DFT results

At the r2SCAN+rVV10 level, the reaction O-H* + AlMeCl2 → O-AlCl2* + CH4 (first ligand exchange) on hydroxylated α-Al$_{2}$O$_{3}$(0001) with 15.3 bridging OH per nm² (simulation cell of area 1.37 nm²) shows an energy of the slab's highest occupied state with respect to vacuum prior to reaction of -5.57 eV, a lowest unoccupied energy level of the starting slab with respect to vacuum of -0.59 eV and a change in the supercell dipole moment along the outward surface normal from the pre-reaction surface to the TS of -1.19 e Å. At the r2SCAN+rVV10 level, the etch step (*Ge)2(*GeI)GeI + F2(g) → (*Ge)2GeIF + *GeIF (F2 breaking the Ge-Ge dimer bond) on Ge(100)-(2×1), with one I on each dimer atom (1.28 nm² cell) (remark: its k-points omit Γ, so the gap may be too wide) shows an energy of the highest occupied state of the initial slab, referenced to vacuum of -5.54 eV, a pre-reaction lowest unoccupied energy level of the slab with respect to vacuum of -4.41 eV, a position of the slab's highest occupied electronic level after the step and loss of any gaseous product (vacuum level set to zero) of -5.51 eV and a vacuum-referenced energy of the slab's lowest unoccupied state after reaction and desorption of any volatile product of -4.47 eV. According to r2SCAN+rVV10, the reaction O-H* + SiH3(NiPr2) → O-SiH3* + HNiPr2 (first ligand exchange) on β-Ga$_{2}$O$_{3}$(010) with 5.8 terminal (μ1) OH and 5.8 bridging OH per nm² (simulation cell of area 1.37 nm²) (remark: other bonds change too) has a top of the slab's occupied states referenced to vacuum after the step once any gaseous product has left of -6.95 eV, an E$_{LUMO}$ − E$_{vac}$ of the slab after reaction, with any gaseous byproduct removed of -3.55 eV and a μ$_{after}$ − μ$_{before}$ for the surface in this step (per cell, outward component, without any gaseous product) of -0.04 e Å. According to r2SCAN+rVV10, the etch step (*O)2SiF2 + CF3(g) → (*O)SiF2(CF3) + *O• (CF3• breaking the Si-O back bond, from the Si side; once the site has reacted with 1 HF) on α-cristobalite SiO2(101) with 4.9 F per nm² (1.63 nm² cell) has an energy of the highest occupied state of the initial slab, referenced to vacuum of -9.26 eV, a pre-reaction lowest unoccupied energy level of the slab with respect to vacuum of -2.27 eV and a Δμ$_{z}$ per cell (TS − initial surface, z pointing out of the surface) of -0.32 e Å. At the r2SCAN+rVV10 level, the etch step *GeCl2 + HCl(g) → *GeCl2-Cl + H (on 1 O) (HCl splitting its H-Cl bond; once the site has reacted with 2 HCl) on rutile-structured GeO$_{2}$ (110) surface without adsorbates (in-plane cell area of 1.07 nm²) (remark: sensitive to the slab's thickness) shows an energy of the highest occupied state of the initial slab, referenced to vacuum of -7.76 eV, a pre-reaction lowest unoccupied energy level of the slab with respect to vacuum of -5.57 eV and a Δμ$_{z}$ per cell (TS − initial surface, z pointing out of the surface) of -0.14 e Å. At the r2SCAN+rVV10 level, the etch step (*Si)2(*SiF)SiF → the surface without it + SiF2(g) (SiF2 leaving, with its neighbour's F; biaxially strained by +2%) on Si(100)-(2×1), with one F on each dimer atom (1.23 nm² cell) (remark: its k-points omit Γ, so the gap may be too wide) shows an energy of the highest occupied state of the initial slab, referenced to vacuum of -6.90 eV and a pre-reaction lowest unoccupied energy level of the slab with respect to vacuum of -5.51 eV. At the r2SCAN+rVV10 level, the etch step (*Ge)2(*GeH)SiH + HCl(g) → (*Ge)(*GeH)SiHCl + *GeH (HCl breaking the Si-Ge back bond) on H-covered Si$_{0.5}$Ge$_{0.5}$(100) surface (2×1, 1 H on each dimer atom) (site: Si, initial bonds: H 1.49 Å, Ge 2.38 Å, Ge 2.39 Å, Ge 2.45 Å, bond broken: 2.38 Å, cell area: 1.22 nm²) (remark: its k-points omit Γ, so the gap may be too wide; one random arrangement of the alloy) shows an energy of the highest occupied state of the initial slab, referenced to vacuum of -5.06 eV and a pre-reaction lowest unoccupied energy level of the slab with respect to vacuum of -3.38 eV. At the r2SCAN+rVV10 level, the reaction O-GaMe2* + H2O → O-GaMe(OH)* + CH4 (co-reactant's ligand exchange; following O-H* + GaMe3 → O-GaMe2* + CH4; the grafted Ga is bonded to one O and one OH of the surface) on hydroxylated monoclinic HfO$_{2}$(-111), with 2.3 terminal OH and 2.3 bridging OH per nm² (simulation cell of area 1.31 nm²) shows an energy of the slab's highest occupied state with respect to vacuum prior to reaction of -6.58 eV, a lowest unoccupied energy level of the starting slab with respect to vacuum of -2.08 eV and a change in the supercell dipole moment along the outward surface normal from the pre-reaction surface to the TS of 0.31 e Å.